First-principles data

PBEsol ΔSCF on HSE06 geometries predicts that an added B atom (bonded to 3 C at 1.64 to 1.66 Å; 1.2 Å into the 4H-SiC from the interface at the Si face (0001) of 4H-SiC) at a Si dangling bond (backed by three C) with B in place of the Si (charge 0; 1.2 Å into the 4H-SiC from the interface at the Si face (0001) of 4H-SiC) in a stack of SiO<sub>2</sub>/4H-SiC stack with (0001) and (000-1) interfaces (remark: atoms' shifts narrowly missed their lab check; one small model of the interface) has a B 1s BE (vs. 4H-SiC VBM, calibrated to one measured line) of 189.68 eV.